With harmonic transition-state theory on optB88-vdW//rev-vdW-DF2, we obtain for the reaction Ru(C2H5)Cp(CO)2* → Ru(C2H4)Cp(CO)2* + H* on Ru(0001) precovered with 10.1 O per nm² (surface cell area 1.59 nm²) (remark: the same calculation in rev-vdW-DF2 missed its lab check on clean surfaces' barriers; may be too fast, as any rise to the separated fragments isn't counted) a log10 of the forward rate constant in s⁻¹ (200 °C) of 8.3. With harmonic transition-state theory on optB88-vdW//rev-vdW-DF2, we obtain for the elementary step AlH(CH3)2* → Al(CH3)2* + H* on NiAl(110) (Al/Ni termination, CH3 precoverage 7.5 nm⁻²) (surface cell area 0.94 nm²) (remark: the same calculation in rev-vdW-DF2 missed its lab check on clean surfaces' barriers; the layer rearranges into a lower form than its reference; an adsorbed state may be short-lived; the layer has a lower arrangement that the search missed; counts from the reactant's rearranged layer; the top may be too high, as its layer is in a higher form than the reactant's) a log10 of the forward rate constant in s⁻¹ (200 °C) of 10.4, a log10 of the forward rate constant in s⁻¹ (300 °C) of 10.9 and a log10 of the forward rate constant in s⁻¹ (400 °C) of 11.2. With harmonic transition-state theory on r2SCAN+rVV10//rev-vdW-DF2, we obtain for the reaction Ir(CF3C(O)CC(CF3)O)* → Ir* + CF3C(O)CC(CF3)O* on Ir(100) (remark: the same calculation in rev-vdW-DF2 missed its lab check on barriers) a log10 of the forward rate constant in s⁻¹ (200 °C) of 2.0, a log10 of the forward rate constant in s⁻¹ (300 °C) of 4.0, a log10 of the forward rate constant in s⁻¹ (400 °C) of 5.4 and a log10 of the backward rate constant in s⁻¹ (300 °C, per site at unit coverages) of 3.3. With harmonic transition-state theory on RPBE//rev-vdW-DF2, we obtain for the reaction Al(CH3)2Cl* → Al(CH3)Cl* + CH3* on Al-terminated RuAl(100) precovered with 2.5 Me-amd per nm² (1.61 nm² cell, Me-amd: N,N'-dimethylacetamidinate) (remark: the layer rearranges into a higher form than its reference, and a lower one may exist; may be too fast, as any rise to the separated fragments isn't counted; the reactant is unbound in this method, so this means little) a log10 of the forward rate constant in s⁻¹ (200 °C) of 5.0, a log10 of the forward rate constant in s⁻¹ (300 °C) of 6.4 and a log10 of the forward rate constant in s⁻¹ (400 °C) of 7.4. Calculations on the surface reaction CH2NCH* → CH2NC* + H* over η2-CuAl(001) (Al/Cu termination, b < c < a setting) with harmonic transition-state theory on optB88-vdW//rev-vdW-DF2 (remark: the same calculation in rev-vdW-DF2 missed its lab check on barriers) yield a log10 of the forward rate constant in s⁻¹ (200 °C) of -1.0, a log10 of the forward rate constant in s⁻¹ (300 °C) of 1.6, a log10 of the forward rate constant in s⁻¹ (400 °C) of 3.5 and a log10 of the backward rate constant in s⁻¹ (300 °C, per site at unit coverages) of 6.9. Calculations on the reaction Rh(CH2CHCH2)* + O* → Rh* + CH2CH(CH2)O* on Rh(100) with harmonic transition-state theory on rev-vdW-DF2 (remark: this method missed its lab check on barriers; the saddle is only one stage's, and another may be higher; DFT didn't follow the whole path) yield a log10 of the forward rate constant in s⁻¹ (200 °C, per site at unit coverages) of -6.5, a log10 of the forward rate constant in s⁻¹ (300 °C, per site at unit coverages) of -3.4, a log10 of the forward rate constant in s⁻¹ (400 °C, per site at unit coverages) of -1.3 and a log10 of the backward rate constant in s⁻¹ (300 °C, per site at unit coverages) of 3.1. With harmonic transition-state theory on r2SCAN+rVV10//rev-vdW-DF2, we obtain for the reaction H2* + Br* → HBr* + H* on Al-terminated D023-ZrAl3(110) (remark: the same calculation in rev-vdW-DF2 missed its lab check on barriers; the saddle has no imaginary mode on a rigid slab) a log10 of the forward rate constant in s⁻¹ (200 °C, per site at unit coverages) of -6.6, a log10 of the forward rate constant in s⁻¹ (300 °C, per site at unit coverages) of -3.8, a log10 of the forward rate constant in s⁻¹ (400 °C, per site at unit coverages) of -1.8 and a log10 of the backward rate constant in s⁻¹ (300 °C, per site at unit coverages) of 11.1. Calculations on the reaction MoH2(NH3)Cp2* → MoH(NH3)Cp2* + H* on Mo/N-terminated β-Mo2N(001) with harmonic transition-state theory on RPBE//rev-vdW-DF2 (remark: an adsorbate's ring lies on the surface, and has nearly left its metal; the barrier may be far too high, as the path may not begin at the reactant's lowest pose) yield a log10 of the forward rate constant in s⁻¹ (200 °C) of 7.6, a log10 of the forward rate constant in s⁻¹ (300 °C) of 8.8, a log10 of the forward rate constant in s⁻¹ (400 °C) of 9.6 and a log10 of the backward rate constant in s⁻¹ (300 °C, per site at unit coverages) of 9.3. With harmonic transition-state theory on optB88-vdW//rev-vdW-DF2, we obtain for the reaction Cu(dmap)2* → Cu(CH3N(CH3)CH2CH(CH2)O)(dmap)* + H* on Al-terminated θ-CuAl2(001) precovered with 2.7 CH3CH(CH2)CH3 per nm² (1.83 nm² cell, dmap: 1-dimethylamino-2-propoxide) (remark: the same calculation in rev-vdW-DF2 missed its lab check on clean surfaces' barriers; the surface itself rearranges; the layer rearranges into a higher form than its reference, and a lower one may exist; the search may have missed a lower arrangement of the layer; may be too fast, as any rise to the separated fragments isn't counted) a log10 of the forward rate constant in s⁻¹ (200 °C) of -5.1, a log10 of the forward rate constant in s⁻¹ (300 °C) of -2.0 and a log10 of the forward rate constant in s⁻¹ (400 °C) of 0.2. Calculations on the reaction Zn(C2H5)2* → Zn(C2H5)* + C2H5* on Mo(110) precovered with 5.3 I per nm² (1.12 nm² cell) with harmonic transition-state theory on RPBE//rev-vdW-DF2 (remark: may be too fast, as any rise to the separated fragments isn't counted; the reactant is unbound in this method, so this means little) yield a log10 of the forward rate constant in s⁻¹ (200 °C) of 12.2, a log10 of the forward rate constant in s⁻¹ (300 °C) of 12.2 and a log10 of the forward rate constant in s⁻¹ (400 °C) of 12.2. Calculations on the reaction Ti(CH3)Cp2* → Ti(CH3)(Cp)* + (Cp)* on Si/Ti-terminated C54-TiSi2(131) (axes a < b < c) with harmonic transition-state theory on r2SCAN+rVV10//rev-vdW-DF2 (remark: the same calculation in rev-vdW-DF2 missed its lab check on barriers; an adsorbate's ring lies on the surface, and has nearly left its metal) yield a log10 of the forward rate constant in s⁻¹ (200 °C) of 11.5, a log10 of the forward rate constant in s⁻¹ (300 °C) of 11.7 and a log10 of the forward rate constant in s⁻¹ (400 °C) of 11.9. Calculations on the surface reaction CHCHNH2_ads → CHCHNH_ads + H_ads on NiSi(010) terminated by both Ni and Si atoms (axis convention b < a < c) with harmonic transition-state theory on optB88-vdW//rev-vdW-DF2 (remark: the same calculation in rev-vdW-DF2 missed its lab check on barriers) yield a log10 of the forward rate constant in s⁻¹ (200 °C) of 9.5, a log10 of the forward rate constant in s⁻¹ (300 °C) of 10.3, a log10 of the forward rate constant in s⁻¹ (400 °C) of 10.9 and a log10 of the backward rate constant in s⁻¹ (300 °C, per site at unit coverages) of 3.9. Calculations on splitting of chemisorbed AlClI2 into adsorbed AlI2 and a chlorine adatom on Al-terminated Ni2Al3(10-11) with harmonic transition-state theory on RPBE//rev-vdW-DF2 yield a log10 of the forward rate constant in s⁻¹ (200 °C) of 8.6, a log10 of the forward rate constant in s⁻¹ (300 °C) of 9.3, a log10 of the forward rate constant in s⁻¹ (400 °C) of 9.8, a log10 of the backward rate constant in s⁻¹ (300 °C, per site at unit coverages) of 8.8 and a log10 of the reaction probability per collision from the gas (300 °C) of 0.0. With harmonic transition-state theory on RPBE//rev-vdW-DF2, we obtain for Si3H8* dissociation into SiH3SiH2SiH2* and H* on the Si-terminated (112) surface of tetragonal MoSi2 with 5.6 preadsorbed I atoms per nm² (surface cell area 1.24 nm²) (remark: the surface itself rearranges; the barrier may be far too high, as the path may not begin at the reactant's lowest pose; the layer rearranges into a higher form than its reference, and a lower one may exist; the search may have missed a lower arrangement of the layer; the reactant is unbound in this method, so this means little) a log10 of the forward rate constant in s⁻¹ (200 °C) of -8.8, a log10 of the forward rate constant in s⁻¹ (300 °C) of -5.1 and a log10 of the forward rate constant in s⁻¹ (400 °C) of -2.5. With harmonic transition-state theory on rev-vdW-DF2, we obtain for SiCl4* → SiCl3* + Cl* on Si-terminated CoSi2(111) with 16.1 Si/nm² preadsorbed (surface cell area 1.12 nm²) (remark: this method missed its lab check on clean surfaces' barriers; may be too fast, as any rise to the separated fragments isn't counted) a log10 of the forward rate constant in s⁻¹ (200 °C) of 4.5, a log10 of the forward rate constant in s⁻¹ (300 °C) of 5.9, a log10 of the forward rate constant in s⁻¹ (400 °C) of 6.8 and a log10 of the reaction probability per collision from the gas (300 °C) of -6.9.